ordered Zn0.4Cd0.2Hg0.4Se0.4Te0.6 (P1, triclinic), Cm atomic arrangement with 46% mixed pairs
functional: r²SCAN
remark: doubtful: it includes the strain energy of another functional's geometry
ΔE relative to the Cm ordered structure (54% unlike pairs): 0.710 meV atom⁻¹